formula; system; method; remark; result
β-Ga₂O₃(010) slab with a fluorinated surface holding 11.6 F per nm²; reaction Ga* + F* + H(Me2amd)(g) → Ga(Me2amd)* + HF(g) (Me2amd = N,N'-dimethylacetamidinate) at a top Ga atom (originally bonded to 3 F and 2 O), periodic surface cell, 1.37 nm² in area; r²SCAN+rVV10; "not checked against measurements; the surface is metastable, as it has a lower form"; reaction energy of the ligand's uptake -1.38 eV
H⁺ fragment ion production via e⁻ + CH₃ → CH₂ + H⁺ + 2e⁻ in the gas phase; -; PBE0-D3(BJ)//ωB97X-D3(BJ); not checked against measurements; thermochemical threshold energy at 0 K 18.26 eV